We ran TM on VIrGa (I4mm, No. 107) and found that its formation energy is -0.46 eV per atom.